Task: estimate the r²SCAN result for WCrB2 (space group I-4m2).
Answer: E_form -0.41 eV per atom

Task: estimate the r²SCAN result for V4AuGaC2 (space group P-6m2).
Answer: E_form -0.52 eV per atom